When a two-dimensional (2D) nanosheet of nickelous bromide (NiBr<sub>2</sub>) is calculated with DFT-LDA, the ionisation energy is 6.1 eV. We ran PBEsol+D3 on a sheet of InTe (two layers, turned 180°, Te over Te) and found that its ionisation energy is 5.2 eV. When a sheet of PtO2 is calculated with DFT-LDA, the ionisation energy is 7.0 eV. When a two-dimensional (2D) nanosheet of tungsten(IV) telluride (WTe<sub>2</sub>) is calculated with TPSS, the ionisation energy is 4.7 eV. We ran DFT-LDA on a two-dimensional (2D) nanosheet of stannic sulfide (SnS<sub>2</sub>) (bilayer, 180° twist, S on top of S) and found that its ionisation energy is 6.9 eV. We ran PBEsol+D3 on a sheet of SnZnTe2 (two layers, parallel, Te over Zn) (remark: doubtful) and found that its ionisation energy is 5.7 eV. When a two-dimensional (2D) nanosheet of Cd<sub>2</sub>AsI (180°-twisted bilayer, I-on-As stacking) is calculated with PBE+D3(BJ) (remark: doubtful), the ionisation energy is 4.1 eV. When a two-dimensional (2D) nanosheet of BiSbSe<sub>2</sub>Te is calculated with PBE+D3, the ionisation energy is 5.5 eV. When a sheet of MoSSe (two layers, parallel, Se over S) is calculated with HSE06 hybrid DFT (remark: doubtful), the ionisation energy is 6.4 eV. We ran PBE+D3(BJ) on a two-dimensional (2D) nanosheet of InGaSSe (180°-twisted bilayer, Se-on-In stacking) (remark: doubtful) and found that its ionisation energy is 6.2 eV. When a two-dimensional (2D) nanosheet of dibismuth tritelluride (Bi<sub>2</sub>Te<sub>3</sub>) is calculated with PBE+D3(BJ), the ionisation energy is 5.3 eV. When a two-dimensional (2D) nanosheet of ordered AlSe<sub>0.5</sub>S<sub>0.5</sub> is calculated with HSEsol, the ionisation energy is 6.7 eV. We ran HSE06 hybrid DFT on a two-dimensional (2D) nanosheet of ordered In<sub>0.5</sub>Ga<sub>0.5</sub>S (remark: doubtful) and found that its ionisation energy is 6.8 eV. We ran vdW-DF on a two-dimensional (2D) nanosheet of molybdenum(IV) selenide (MoSe<sub>2</sub>) (2L, θ = 180°, Se-over-hollow registry) and found that its ionisation energy is 5.3 eV. When a two-dimensional (2D) nanosheet of ZrSSe is calculated with DFT-LDA (remark: doubtful), the ionisation energy is 5.9 eV. We ran r2SCAN meta-GGA on a two-dimensional (2D) nanosheet of gallium monoselenide (GaSe) (180°-twisted bilayer, Se-on-Ga stacking) and found that its ionisation energy is 5.8 eV. When a sheet of WSTe (two layers, turned 180°, S over a hollow) is calculated with HSE06@PBE (remark: doubtful), the ionisation energy is 3.4 eV. When a two-dimensional (2D) nanosheet of vanadium(IV) sulfide (VS<sub>2</sub>) is calculated with rSCAN, the ionisation energy is 6.3 eV. We ran PBE+D3(BJ) on a two-dimensional (2D) nanosheet of Sb<sub>2</sub>SeTe<sub>2</sub> (remark: doubtful) and found that its ionisation energy is 4.9 eV. We ran SCAN on a sheet of ScGaS3 (remark: doubtful) and found that its ionisation energy is 5.2 eV. When a two-dimensional (2D) nanosheet of tungsten(IV) oxide (WO<sub>2</sub>) (2L, θ = 180°, O-over-hollow registry) is calculated with DFT (PBE), the ionisation energy is 6.3 eV. When a sheet of PtS2 (two layers, parallel, S over S) is calculated with DFT (PBE), the ionisation energy is 6.0 eV. When a two-dimensional (2D) nanosheet of InSbSe<sub>2</sub>Te (parallel bilayer, Te-on-Se stacking) is calculated with HSE06 hybrid DFT (remark: doubtful), the ionisation energy is 6.0 eV. We ran DFT-LDA on a sheet of SrPbPI (remark: doubtful) and found that its ionisation energy is 6.3 eV.